Simulation summary

Calculations on Mo at the Ru(0001)/TiN(001) coincidence interface (one solute atom per 1.01 nm², matched at 16:11 surface cells, rotated by 4.3°, TiN strained by 3.1% and -0.2%) with RPBE (remark: not checked against measurements; an idealized interface, with no sites tried inside the TiN) yield a solute segregation energy to the lowest-energy site from a substitutional site in bulk Ru (negative if bound) of -0.30 eV.

Calculations on hcp-Ru STGB (11$\bar{2}$3)[1$\bar{1}$00] with Sn solute (substituting on the most compressed Ru site, one solute atom per 0.83 nm²) with r²SCAN (remark: this method missed its lab check) yield a solute segregation energy, referenced to a substitutional site in bulk Ru (negative values favour segregation) of -0.06 eV.